Compound	Symmetry	Case	Functional	Remark	Result
tetragonal ScV4Ru5	P4/mmm	-	r²SCAN	-	average DOS within approximately ±0.2 eV of the Fermi level 1.108 states/eV per atom
orthorhombic TaRh (100) surface	Pmma	thickness t = 6.8 Å	PBEsol	-	average DOS within approximately ±0.2 eV of the Fermi level 1.236 states/eV per atom
trigonal InSnSb (11-20) surface	P3m1	thickness t = 8.6 Å	rMS-RPBEl	doubtful	average DOS within approximately ±0.2 eV of the Fermi level 0.329 states/eV per atom
orthorhombic Ir2Si (100) surface	Pnma	thickness t = 7.9 Å	r²SCAN+SOC	-	average DOS within approximately ±0.2 eV of the Fermi level 0.711 states/eV per atom
tetragonal Mg3La4Sc (110) surface	P4/mmm	thickness t = 8.2 Å	HSE06	-	average DOS within approximately ±0.2 eV of the Fermi level 0.867 states/eV per atom
MgYPt2Si2	P-3m1	(11-20) surface, 8.4 Å film	v2-sregTM	-	average DOS within approximately ±0.2 eV of the Fermi level 0.563 states/eV per atom
tetragonal TaCo4Ga3 (100) surface	I4/mmm	thickness t = 8.2 Å	HSE06	-	average DOS within approximately ±0.2 eV of the Fermi level 0.276 states/eV per atom; near-EF spin polarization -11.54 %; largest local magnetic moment (spin contribution) 1.691 μ_B
tetragonal CaAuBi2 (100) surface	P4/nmm	thickness t = 11.7 Å	r²SCAN+SOC	-	average DOS within approximately ±0.2 eV of the Fermi level 0.511 states/eV per atom